DFT-r2SCAN gives La on Si's site near the interface of SiO2 on Si0.75Ge0.25(001) strained to Si (d = 1.7 Å from interface 1 into a-SiO<sub>2</sub>, local coordination 4 × O) (remark: one site in one model; shallow levels aren't counted) a stable charge across the gap of Si0.75Ge0.25 of -1 e.